1. SnGeSi in C2/m, (100) surface, 6.2 Å film, hydrogen-capped: HSEsol calculated minimum direct energy gap 1.739 eV
2. sodium tetrafluoroaurate in I4/mcm, Mg atom occupying an Au lattice site (Mg_{Au}), 1 in every 4 substituted: PBE (remark: doubtful: the moment doesn't fit the electron count, so bands are partly filled on this k-mesh) total spin moment per cell 0.694 μB, largest atomic spin magnetic moment 0.161 μB
3. chromium silicon telluride in R-3, neutral Si self-interstitial (Si_{i}), 30-atom supercell, referenced to the pure elements: PET-OMat-S (machine-learned potential) (remark: doubtful: it includes the strain energy of another functional's geometry) formation enthalpy 2.1 eV
4. MgZn4S5 in I-4, (100)-oriented surface, d_slab = 12.8 Å: PBE calculated VBM–CBM gap 1.7 eV
5. Hf3SSe5 in P3m1, Ti substituting for Hf (site 1 of 3), 1 in 12: r2SCAN (remark: doubtful: it includes the strain energy of another functional's geometry) substitutional energy 1.1 eV
6. PtAu in P4/mmm: r2SCAN (remark: doubtful) electronic density of states near the Fermi level (within about 0.4 eV) 0.738 states/eV per atom
7. tetragonal thallium indium diselenide in I4/mcm, (101)-oriented surface, d_slab = 5.2 Å: PBE CBM depth below vacuum 3.2 eV
8. Ruddlesden-Popper Ba2ZrO4 in I4/mmm, (001) surface, 6.7 Å film: PBEsol average nearest-neighbor distance ⟨dNN⟩ 2.308 Å, extent of the slab's atomic coordinates along the surface normal 4.164 Å, separation of the closest pair of atoms 2.082 Å